Computed values

compound	space group	case	functional	outward displacement of the outermost Co atoms relative to the slab centre [Å]
Ir3Co	I4/mmm, #139	(101) surface, a half-occupied layer of Co termination above Ir	DFT-r2SCAN	-0.22